Simulation summary

formula; space group; theory; remark; result; experimental value
cubic SnBaO3; -; r2SCAN+rVV10; -; "calculated width of the largest electronic gap close to EF 1.018 eV; calculated ε(lowest unoccupied) − ε(highest occupied) 1.018 eV"; band gap 3.0 eV (perovskite, approximate)
GaSc2N3; P-3m1; PBE; doubtful: it includes the strain energy of another functional's geometry; formation enthalpy -1.25 eV atom⁻¹; -
GaAlAg2O2Se2; Pm; PBE+D3(BJ); -; "mean density of states in a window of roughly ±0.4 eV centred on EF 0.234 states/eV per atom; enthalpy of mixing ΔH_mix from the R3m end members AgAlOSe and AgGaOSe 1.885 meV atom⁻¹"; -
Zn4MgO5; Cm; PBE+D3; -; harmonic average of the effective mass of holes over crystal directions 0.568 m_0; -